Simulation summary

1. Rb$_{2}$PbCd$_{2}$Se$_{4}$ in C2/m, No. 12, P = 4 GPa: DFT (PBEsol) strong-absorption onset (α = 10 μm⁻¹) 2.490 eV, reflectivity R(λ = 589 nm) 29.61 %, index of refraction at 589 nm 3.372, Im(ñ) at 589 nm 0.220, index of refraction at 193 nm 1.507, Im(ñ) at 193 nm 2.049
2. Ti$_{10}$Zn$_{8}$InGa in I4/mmm, No. 139: PET-MAD-S 1.6 (machine-learned potential) average volume per atom 15.6 Å³ per atom
3. InScB$_{2}$N$_{4}$ in I$\bar{4}$2m, No. 121, keeping the InGaB$_{2}$N$_{4}$ lattice: DD-r2SCANH computed energy band gap 3.36 eV
4. MgBeMn$_{2}$Te$_{4}$ in Cm, No. 8, uniaxial [010] strain of +4.5%: DFT (PBEsol) average volume per atom 28.5 Å³ per atom